Simulation summary

Q: What does HSE06+D3(BJ) give for MoW3S3Se5 in No. 156 (+2% biaxial strain in the (0001) plane, other dimensions held)?
A: The computed smallest direct gap is 1.067 eV.

Q: What does HSEsol give for ScSbO4 in No. 65?
A: The computed smallest direct gap is 3.268 eV.

Q: What does PBE0 give for Al2CS in No. 115?
A: The computed smallest direct gap is 2.919 eV.

Q: What does hybrid DFT (HSE06) give for SrIn2P2 in R-3m?
A: The computed smallest direct gap is 0.859 eV.

Task: estimate the hybrid DFT (HSE06) result for Ag2KSbSe4 in No. 121 (remark: doubtful).
Answer: computed smallest direct gap 1.827 eV

Task: estimate the hybrid DFT (HSE06) result for LiCsTeCl6 in No. 149 (at 8 GPa).
Answer: computed smallest direct gap 3.041 eV

Q: What does mTASK give for ordered Mg0.2Zn0.8Se in No. 82?
A: The computed smallest direct gap is 3.470 eV.

Task: estimate the DFT (LDA) result for ordered In0.25Al0.75N in No. 156 (+0.8% biaxial strain in the (0001) plane).
Answer: computed smallest direct gap 1.601 eV

Task: estimate the mBJ result for GaCdSbS in No. 160 (-2.4% biaxial strain in the (11-20) plane).
Answer: computed smallest direct gap 1.181 eV

Q: What does TASK give for ordered Sc0.5Al0.5N in No. 115 (+1% biaxial strain in the (001) plane)?
A: The computed smallest direct gap is 4.005 eV.

Task: estimate the HSE12s result for LiZrRhSi in F-43m.
Answer: computed smallest direct gap 2.543 eV

Q: What does DD-RSH-CAM give for ZrNa2RbKTe4 in No. 3?
A: The computed smallest direct gap is 3.586 eV.

Q: What does PBEsol+D3(BJ) give for In2GaAlO6 in P-6m2 (at 5 GPa)?
A: The computed smallest direct gap is 2.262 eV.

Task: estimate the rVV10 result for NbScSrBaO6 in No. 8 (+1% biaxial strain in the (001) plane).
Answer: computed smallest direct gap 2.861 eV

Q: What does DD-PBE0 give for intermetallic ZrAuGa in No. 216 (+1.5% uniaxial strain along [001], other dimensions held)?
A: The computed smallest direct gap is 0.723 eV.

Q: What does GW (G₀W₀@PBE) give for zinc(II) oxide in No. 216?
A: The computed smallest direct gap is 1.797 eV.
Experiment gives it a band gap of 3.27 eV (zinc blende).

Task: estimate the evGW@r2SCAN result for ordered In0.2Ga0.8Sb in No. 119.
Answer: computed smallest direct gap 0.778 eV

Task: estimate the DFT (LDA) result for Nowotny–Juza lithium zinc arsenide (at 6 GPa).
Answer: computed smallest direct gap 1.172 eV
In the lab, LiZnAs (F-43m) at ambient pressure shows a band gap of 1.5 eV (direct).

Q: What does evGW@r2SCAN give for stannite Cu2CdSiTe4 in I-42m (+1% biaxial strain in the (110) plane)?
A: The computed smallest direct gap is 0.929 eV.

Task: estimate the GW (G₀W₀@r2SCAN) result for Ca2CO4 in Pnma.
Answer: computed smallest direct gap 6.291 eV

Q: What does DD-RSH-CAM give for NaBeP (sodium beryllium phosphide) in No. 194?
A: The computed smallest direct gap is 2.671 eV.

Task: estimate the HSEsol result for K3NaSe2 in P-4m2.
Answer: computed smallest direct gap 2.898 eV

Q: What does rev-vdW-DF2 give for CaBa2SbBr2Cl in No. 123?
A: The computed smallest direct gap is 0.900 eV.

Q: What does hybrid DFT (HSE06) give for B4N2PAs in P3m1 (+0.75% shear strain between [11-20] and [0001]) (remark: doubtful)?
A: The computed smallest direct gap is 0.605 eV.